Simulation summary

| formula | space group | system | theory | remark | result |
|---|---|---|---|---|---|
| amorphous SiO₂ with a surface OH density of 4.1 nm⁻² | - | reaction (O)2ZrCl2* + H2O → (O)2ZrCl(OH)* + HCl (co-reactant's ligand exchange; following O-H* + ZrCl4 → O-ZrCl3* + HCl and then O-H* + O-ZrCl3* → (O)2ZrCl2* + HCl; the grafted Zr is bonded to two O and one OH of the surface), cell area 1.45 nm² | r2SCAN+rVV10 | one patch of a glass that a learned potential made | ZPE correction to the activation energy relative to the adsorbed state -0.14 eV; ΔZPE‡ relative to the separated reactants -0.04 eV; change in zero-point energy from isolated reactants to isolated products -0.07 eV |
| vanadium nitride | P6̄m2, hexagonal | migration of the Pt interstitial | PBEsol on r2SCAN geometries | not checked against measurements | migration barrier in all three dimensions 1.23 eV; highest saddle-point energy along the Pt diffusion path relative to bulk Pt 15.19 eV |